| Formula | System | Theory | Remark | Etch product desorption energy [eV] |
|---|---|---|---|---|
| (10-10) surface of fluorinated wurtzite-type ZnO, 11.9 F atoms/nm² | reaction Zn(CF3COO)2* → Zn vacancy + Zn(CF3COO)2(g) at a top Zn atom (originally bonded to 4 F and 1 O), 1.34 nm² slab cell | ωB97M-V//r2SCAN+rVV10 | not checked against measurements; the surface is metastable, as it has a lower form | 3.54 |
| HfF4 surface with (100) orientation | reaction Hf(acnac)* + 3 F* → Hf vacancy + HfF3(acnac)(g) (acnac = 4-iminopent-2-en-2-olate) at a top Hf atom (originally bonded to 6 F), 1.52 nm² slab cell | RPBE//r2SCAN+rVV10 | not checked against measurements | 0.88 |
| amorphous Al2O3 with 7.2 F per nm² | reaction Al(C2H5)2* + F* → Al vacancy + AlF(C2H5)2(g) at a top Al atom (originally bonded to 2 O and 2 F), 1.11 nm² cell | rev-vdW-DF2//r2SCAN+rVV10 | not checked against measurements; a state may be metastable; one patch of a glass that a learned potential made; the surface is metastable, as it has a lower form | 2.43 |
| bare bixbyite-type In2O3(111) | reaction InCl3(PEt3)2* + 3 H* (on O) → In vacancy holding 3 H + InCl3(PEt3)2(g) at a top In atom (originally bonded to 5 O), 1.78 nm² slab cell | r2SCAN+rVV10 | not checked against measurements; a state may be metastable | 2.87 |
| anatase TiO2(101) covered with 10.3 F per nm² | reaction Ti(hfac)* + 3 F* → Ti vacancy + TiF3(hfac)(g) at a top Ti atom (originally bonded to 4 O and 2 F), 1.16 nm² slab cell | RPBE//r2SCAN+rVV10 | not checked against measurements | 0.32 |
| HfF4(100) | reaction Hf(HCOO)2* + 2 F* → Hf vacancy + HfF2(HCOO)2(g) at a top Hf atom (originally bonded to 6 F), 1.52 nm² cell | HSE06-D3(BJ)//r2SCAN+rVV10 | not checked against measurements | 4.19 |
| α-AlF3(01-12) at its fivefold-coordinated site | reaction Al(THF)* + 3 F* → Al vacancy + AlF3(THF)(g) at a top Al atom (originally bonded to 5 F), 1.92 nm² slab cell | RPBE//r2SCAN+rVV10 | not checked against measurements | 2.71 |
| CoCl2(10-14) | reaction Co(acac)* + Cl* → Co vacancy + CoCl(acac)(g) at a top Co atom (originally bonded to 5 Cl), 1.49 nm² cell | rev-vdW-DF2//r2SCAN+rVV10 | not checked against measurements | 1.54 |